Compound	Symmetry	Case	Method	¹⁷O quadrupolar coupling constant CQ [MHz]	N↑ − N↓ in the atom's Voronoi cell [electrons]
monoclinic HfO2	No. 14	Sn replacing Hf neighboring an interstitial Cu atom (Sn_Hf–Cu_i), charge +2, spin 1/2, about C1 symmetry, nucleus: O with 1 Cu at 1.93 Å, 2 Hf at 2.14 to 2.22 Å and 1 Sn at 2.15 Å, 1.93 Å from the atom with the most spin	r2SCAN on HSE06 geometries	3.71	0.099